- amorphous mixed oxide of indium, gallium and zinc in the atomic proportions 1:3:6, In atom (bonded to 5 O; to 6 O without the defect; 2.59 Å from the defect) at an O vacancy (charge +2; the missing O was bonded to 1 In, 2 Ga and 1 Zn; nearest metals Zn at 2.3 Å, In at 2.6 Å, Ga at 2.8 Å, Ga at 2.9 Å and Ga at 3.1 Å): LAK on r²SCAN geometries (remark: such values missed their lab check, which had only other elements; a learned potential made the glass) nuclear quadrupole interaction constant C_Q(¹¹⁵In) 357 MHz
- a-InGaZnO₄ obtained at a quenching rate of 270 K ps⁻¹, In atom (bonded to 6 O; 2.37 Å from the defect) at an O vacancy (charge 0; the missing O was bonded to 1 In, 1 Ga and 2 Zn; nearest metals Zn at 1.7 Å, Zn at 1.7 Å, Ga at 1.7 Å, In at 2.4 Å and In at 3.4 Å): DFT (r2SCAN) (remark: such values missed their lab check, which had only other elements; a learned potential made the glass; includes a lasting rearrangement of the glass) nuclear quadrupole interaction constant C_Q(¹¹⁵In) -252 MHz, EFG asymmetry parameter η 0.45